N12-SX run on Cd4ZnTe5(100) (I-4), 10.1-Å-thick slab finished: theoretical VBM–CBM gap = 1.80 eV [expt.: Cd0.8Zn0.2Te (alloy, F-43m): optical gap = 1.57 eV (300 K, transmission cut-on energy, optical transmission)]
DFT-PBEsol run on CaLa4Au5, thin (110)-oriented layer, slab thickness ca. 10 Å, Miller indices {110} in the underlying cubic lattice, Sr substitution at the outermost Ca positions finished: theoretical VBM–CBM gap = 0.00 eV
DFT-HSE06 run on Nb4W3Mo4(110) (C2/m), 13.3-Å-thick slab finished: theoretical VBM–CBM gap = 0.00 eV
DFT-r2SCAN run on Ba2PtAl2(11-20) (R-3m), 6.4-Å-thick slab finished: theoretical VBM–CBM gap = 0.00 eV